DFT results

We ran rev-vdW-DF2 on the reaction Ru(acac)3* → Ru(acac)2* + acac* on Ru(10-15) precovered with 10.6 B per nm² (1.69 nm² cell, acac: acetylacetonate) (remark: this method missed its lab check on clean surfaces' barriers; the surface itself rearranges; the search may have missed a lower arrangement of the layer; the clean surface was searched harder than the layer; DFT didn't follow the whole path; it binds differently on the clean surface) and found that its transition-state destabilisation relative to the clean surface, both energies referenced to the gas (positive = less stable) is 2.48 eV.

We ran rev-vdW-DF2 on H abstraction from H₂O* forming OH* and H* on Mo(110) functionalized with 2.3 acac per nm² (1.75 nm² cell, acac: acetylacetonate) (remark: this method missed its lab check on clean surfaces' barriers; the layer has a lower arrangement that the search missed; the barrier may be too high, as the path starts above the reactants' lowest state; the clean surface's cell may differ in width) and found that its transition-state destabilisation relative to the clean surface, both energies referenced to the gas (positive = less stable) is 0.18 eV.

We ran rev-vdW-DF2 on *Rh(CH₂CHCH₂)₃ → *Rh(CH₂CHCH₂)₂(CH₂CHCH) + *H on NH*-precovered Rh(211), 7.9 NH* nm⁻² (lateral cell area: 1.78 nm²) (remark: this method missed its lab check on clean surfaces' barriers; the layer rearranges into a higher form than its reference, and a lower one may exist; the barrier may be too low, as DFT didn't follow the whole path; it binds differently on the clean surface) and found that its transition-state destabilisation relative to the clean surface, both energies referenced to the gas (positive = less stable) is 3.23 eV.